first-order saddle point on the gas-phase protolysis pathway from GeCl(OCH3)3 + CH3OH to Ge(OCH3)4 + HCl, on the singlet potential energy surface by ωB97X-D3(BJ) => Ge-Cl distance (breaking bond) 2.88 Å, Ge-Cl Mayer bond order (breaking bond) 0.34, H-O distance (breaking bond) 1.07 Å, H-O Mayer bond order (breaking bond) 0.65, Ge-O distance (forming bond) 1.88 Å, Ge-O Mayer bond order (forming bond) 0.70